DFT results

[HSE] rutile titanium dioxide (#136), vanadium-on-titanium substitution, total magnetization (μB): 1 for q = 0, 2 for q = -1 (remark: depends on the cell's size; the host also self-traps holes; such values missed their lab check): free-to-bound emission linewidth at 0 K (hole capture in charge state -1) = 0.43 eV
[HISS] cubic Y2O3 (Ia-3), F on O's site, net spin 1 μB at charge 0 and 0 μB at charge -1, in a metastable form at charge -1 (remark: a lower electronic state was found; the host also self-traps holes; such values missed their lab check): free-to-bound emission linewidth at 0 K (hole capture in charge state -1) = 0.51 eV
[HISS] tetragonal hafnium silicate (#141), silicon-on-hafnium antisite, total magnetization (μB): 2 for q = +2, 1 for q = +1 (remark: the same atoms are lower as another defect; such values missed their lab check): luminescence band width at 0 K for capture of an electron by the defect with charge +2 = 0.61 eV
[DD-r2SCAN] alpha-alumina (#167), sodium-on-aluminum substitution, total magnetization (μB): 3 for q = +1, 2 for q = 0 (remark: the spin is unsure; such values missed their lab check): luminescence band width at 0 K for capture of an electron by the defect with charge +1 = 0.73 eV
[DD-r2SCAN] diamond cubic silicon, nitrogen substitutional paired with carbon at an interstitial site, total magnetization (μB): 1 for q = 0, 0 for q = -1 (remark: such values missed their lab check): free-to-bound emission linewidth at 0 K (hole capture in charge state -1) = 0.17 eV
[HSE] cubic carbon (#227), nitrogen-vacancy (NV) center, total magnetization (μB): 2 for q = -1, 1 for q = -2 (remark: such values missed their lab check): luminescence band width at 0 K for capture of an electron by the defect with charge -1 = 0.22 eV, free-to-bound emission linewidth at 0 K (hole capture in charge state -2) = 0.22 eV
[DD-r2SCAN] beta-gallium oxide, fluorine-on-oxygen substitution paired with the gallium vacancy, CN(Ga site) = 4 O at 1.84 Å on average, CN(O site) = 3 Ga at 1.91 Å on average, total moment 1 μ_B in the -1 charge state and 0 μ_B in the -2 charge state, using the metastable structure of the -1 charge state (remark: the host also self-traps holes; such values missed their lab check): free-to-bound emission linewidth at 0 K (hole capture in charge state -2) = 0.56 eV
[DD-r2SCAN] wurtzite GaN (P63mc), Mg on Ga's site next to Zn on Ga's site, net spin 1 μB at charge -1 and 0 μB at charge -2 (remark: the pair isn't bound at some charges; such values missed their lab check): luminescence band width at 0 K for capture of an electron by the defect with charge -1 = 0.42 eV, free-to-bound emission linewidth at 0 K (hole capture in charge state -2) = 0.32 eV
[HSE] 4H-SiC (P63mc), Ge on Si's site next to a vacancy of Si, on the hexagonal site of Si and the hexagonal site of Si, net spin 3 μB at charge -1 and 2 μB at charge -2, in a metastable form at charge -2 (remark: the spin is unsure; the pair isn't bound at some charges; such values missed their lab check): free-to-bound emission linewidth at 0 K (hole capture in charge state -2) = 0.38 eV
[HISS] zinc-blende gallium phosphide, palladium-on-gallium substitution, total magnetization (μB): 2 for q = -1, 1 for q = -2 (remark: the spin is unsure; such values missed their lab check): luminescence band width at 0 K for capture of an electron by the defect with charge -1 = 0.14 eV, free-to-bound emission linewidth at 0 K (hole capture in charge state -2) = 0.15 eV
[DD-r2SCAN] monoclinic ZrO2 (P21/c), interstitial C, net spin 0 μB at charge +4 and 1 μB at charge +3, in a metastable form at charge +3 (remark: one charge is never the lowest (negative U); the host also self-traps holes; such values missed their lab check): free-to-bound emission linewidth at 0 K (hole capture in charge state +3) = 0.80 eV
[HSE] zinc-blende indium phosphide (#216), antimony-on-indium substitution, total magnetization (μB): 1 for q = +1, 0 for q = 0 (remark: such values missed their lab check): free-to-bound emission linewidth at 0 K (hole capture in charge state 0) = 0.16 eV
[HSE] bixbyite In2O3 (Ia-3), Hg on In's site, on the In site with 6 O neighbours at a mean 2.19 Å, net spin 0 μB at charge +1 and 1 μB at charge 0 (remark: such values missed their lab check): luminescence band width at 0 K for capture of an electron by the defect with charge +1 = 0.54 eV
[HISS] quartz-type germanium dioxide, magnesium-on-germanium substitution, total magnetization (μB): 1 for q = -1, 0 for q = -2 (remark: such values missed their lab check): luminescence band width at 0 K for capture of an electron by the defect with charge -1 = 0.59 eV
[DD-r2SCAN] m-hafnium oxide, tungsten-on-hafnium substitution paired with the hafnium vacancy, total magnetization (μB): 0 for q = -2, 1 for q = -3 (remark: the host also self-traps holes; such values missed their lab check): free-to-bound emission linewidth at 0 K (hole capture in charge state -3) = 0.54 eV
[HSE] hexagonal lanthanum oxide, tin-on-lanthanum substitution, total magnetization (μB): 1 for q = -2, 0 for q = -3 (remark: one charge is never the lowest (negative U); the same atoms are lower as another defect; the host also self-traps holes; such values missed their lab check): free-to-bound emission linewidth at 0 K (hole capture in charge state -3) = 0.40 eV
[HSE] HfZrO4 (Pc), Al on Zr's site next to interstitial H, net spin 1 μB at charge -1 and 0 μB at charge -2, in a metastable form at charge -2 (remark: one charge is never the lowest (negative U); the host also self-traps holes; such values missed their lab check): free-to-bound emission linewidth at 0 K (hole capture in charge state -2) = 0.50 eV
[DD-r2SCAN] CuAu-type InGaAs₂, silver-on-gallium substitution, total magnetization (μB): 0 for q = 0, 1 for q = -1 (remark: the spin is unsure; such values missed their lab check): luminescence band width at 0 K for capture of an electron by the defect with charge 0 = 0.07 eV, free-to-bound emission linewidth at 0 K (hole capture in charge state -1) = 0.07 eV
[HSE] wurtzite aluminum nitride (#186), boron-on-aluminum substitution paired with hydrogen at an interstitial site, total magnetization (μB): 0 for q = +1, 1 for q = 0 (remark: one charge is never the lowest (negative U); such values missed their lab check): free-to-bound emission linewidth at 0 K (hole capture in charge state 0) = 0.80 eV
[HSE] zinc-blende gallium arsenide (#216), gallium-on-arsenic antisite, total magnetization (μB): 0 for q = 0, 1 for q = -1 (remark: the spin is unsure; such values missed their lab check): luminescence band width at 0 K for capture of an electron by the defect with charge 0 = 0.22 eV, free-to-bound emission linewidth at 0 K (hole capture in charge state -1) = 0.10 eV
[r²SCAN] alpha-quartz silica, nitrogen-on-oxygen substitution paired with lithium at an interstitial site, total magnetization (μB): 1 for q = +1, 0 for q = 0 (remark: such values missed their lab check): luminescence band width at 0 K for capture of an electron by the defect with charge +1 = 0.70 eV
[r²SCAN] beta-silicon nitride (#176), oxygen-on-nitrogen substitution paired with the nitrogen vacancy, 3-fold Si-coordinated N site (mean distance 1.73 Å) and 3-fold Si-coordinated N site (mean distance 1.74 Å), total magnetic moment 0 μB for q = 0 and 1 μB for q = -1, metastable configuration for q = 0 (remark: such values missed their lab check): luminescence band width at 0 K for capture of an electron by the defect with charge 0 = 0.56 eV, free-to-bound emission linewidth at 0 K (hole capture in charge state -1) = 0.49 eV
[r²SCAN] tetragonal strontium titanate (#140), rhenium-on-titanium substitution, total magnetization (μB): 1 for q = +2, 2 for q = +1 (remark: depends on the cell's size; may include a distortion of the host itself; such values missed their lab check): free-to-bound emission linewidth at 0 K (hole capture in charge state +1) = 0.49 eV
[HSE] cubic magnesium oxide (#225), hydrogen at an interstitial site, total magnetization (μB): 1 for q = 0, 0 for q = -1 (remark: one charge is never the lowest (negative U); such values missed their lab check): free-to-bound emission linewidth at 0 K (hole capture in charge state -1) = 0.78 eV